Computed values

an O vacancy with added N near the interface of amorphous HfO2 on amorphous SiO2, 0.8 Å into the amorphous SiO2 from interface 1 by HISS (remark: one site in one model; not checked against measurements) => ΔE of the passivation reaction with N2 molecules as reference, EF = midgap of a-HfO2 (ΔE < 0 exothermic) -1.21 eV, reaction energy of passivation by NH3 with release of 3/2 H2, Fermi level at midgap of amorphous HfO2 (negative = exothermic) 0.02 eV